DFT results

| crystal | symmetry | system | theory | remark | NQCC of ⁶¹Ni [MHz] |
|---|---|---|---|---|---|
| monoclinic HfO2 | P21/c | interstitial Ni, charge +3, spin 1/2, about C1 symmetry, nucleus: Ni with 4 O at 1.83 Å and 2 Hf at 2.56 to 2.61 Å, part of the defect and with the most spin | PBEsol on HSE06 geometries | not checked against measurements | 23.0 |